Within harmonic transition-state theory on rev-vdW-DF2, the reaction Rh(CH2CHCH2)(CO)2* → Rh(CH2CHCH2)(CO)* + CO* on Rh(111) (remark: this method missed its lab check on barriers) is found to have a log10(kf/s⁻¹) at 200 °C of 10.7, a log10(kf/s⁻¹) at 300 °C of 11.1, a log10(kf/s⁻¹) at 400 °C of 11.5, a log10(k_rev/s⁻¹) at 300 °C, per site at unit coverages of 9.7 and a log10 of the reactive uptake coefficient per gas-surface collision at T = 300 °C of 0.0.
the reaction (EtCp)* + O* → cyclo[C(CHCH3)CHCHCHCH]* + OH* on Ru(0001) was studied in harmonic transition-state theory on r²SCAN+rVV10//rev-vdW-DF2 (remark: the same calculation in rev-vdW-DF2 missed its lab check on barriers), where its log₁₀(k1/s⁻¹), forward step, per site with θ = 1 for each adsorbed reactant, T = 200 °C equals -0.7, its log₁₀(k1/s⁻¹), forward step, per site with θ = 1 for each adsorbed reactant, T = 300 °C equals 1.7, its log₁₀(k1/s⁻¹), forward step, per site with θ = 1 for each adsorbed reactant, T = 400 °C equals 3.4 and its log10(k_rev/s⁻¹) at 300 °C, per site at unit coverages equals 2.6.
Within harmonic transition-state theory on r²SCAN+rVV10//rev-vdW-DF2, the reaction Al(CH3)3F* + MoOF3* → Al(CH3)2F* + MoO(CH3)F3* on Mo(110) (remark: the same calculation in rev-vdW-DF2 missed its lab check on barriers; a lower minimum lies just before the saddle; only an estimate, as no saddle converged; further bonds break past the saddle) is found to have a log₁₀(k1/s⁻¹), forward step, per site with θ = 1 for each adsorbed reactant, T = 200 °C of 10.2, a log₁₀(k1/s⁻¹), forward step, per site with θ = 1 for each adsorbed reactant, T = 300 °C of 10.6 and a log₁₀(k1/s⁻¹), forward step, per site with θ = 1 for each adsorbed reactant, T = 400 °C of 10.9.
the reaction of adsorbed IrCl(CO)3 with adsorbed BH2 to form adsorbed Ir(CO)3 and BH2Cl on Ir(111) was studied in harmonic transition-state theory on optB88-vdW//rev-vdW-DF2 (remark: the same calculation in rev-vdW-DF2 missed its lab check on barriers; only an estimate, as no saddle converged; further bonds break past the saddle), where its log₁₀(k1/s⁻¹), forward step, per site with θ = 1 for each adsorbed reactant, T = 200 °C equals 7.0, its log₁₀(k1/s⁻¹), forward step, per site with θ = 1 for each adsorbed reactant, T = 300 °C equals 7.9, its log₁₀(k1/s⁻¹), forward step, per site with θ = 1 for each adsorbed reactant, T = 400 °C equals 8.6 and its log10(k_rev/s⁻¹) at 300 °C, per site at unit coverages equals 7.0.